DFT results

- CeCo₂Ge₂ in I4/mmm, (100) face, film 4.0 angstroms in thickness: GGA-PBEsol E_surf 1.37 J/m^2
- NiSi₂Zr in Cmcm, (001) face, film 3.8 angstroms in thickness: HISS calculated band-gap energy 0.00 eV
- USeO5 in P21/m, sheet, 1 layer: HISS valence band maximum below the vacuum level 8.97 eV
- Ir₂Si in Pnma, (010) face, film 4.0 angstroms in thickness: r2SCAN+SOC (remark: doubtful: it includes the strain energy of another functional's geometry) E_surf 2.38 J/m^2
- Ba2SiTe4 in P21/m, Sr substituting for Ba (site 2 of 2), 1 in 8: GW (G0W0@r2SCAN) calculated widest band gap in the vicinity of the Fermi level 2.140 eV, calculated energy gap between occupied and unoccupied states 2.140 eV
- HfSe₆Ti₂ in P3̄1c: r2SCAN+D3(BJ) electronic density of states near the Fermi level (within about 0.4 eV) 0.236 states/eV per atom
- CdHg2Te3 in I-4m2, Au substituting for Hg, 1 in 10: r²SCAN a 4.629 Å, c lattice constant 19.55 Å, average distance from the impurity site to the 4 nearest atoms 2.725 Å, change in average atomic volume -1.463 %
- TaW2MoSi8 in C2/m, neutral C interstitial, 36-atom cell, from the pure elements: HSE06 (remark: doubtful: it includes the strain energy of another functional's geometry) energy of formation 3.98 eV
- IrTaTi₂ in P4/mmm, (110) face, film 6.5 angstroms in thickness: v2-sregTM electronic density of states near the Fermi level (within about 0.2 eV) 1.149 states/eV per atom
- Ta3W2C5 in Immm: r2SCAN+SOC electronic density of states near the Fermi level (within about 0.2 eV) 0.360 states/eV per atom
- FeNbP in Pnma, (010) face, film 5.3 angstroms in thickness: GGA-PBEsol E_surf 3.19 J/m^2
- Au₂Nb in Cmcm, (001) face, film 7.2 angstroms in thickness: r2SCAN+SOC electronic density of states near the Fermi level (within about 0.2 eV) 0.657 states/eV per atom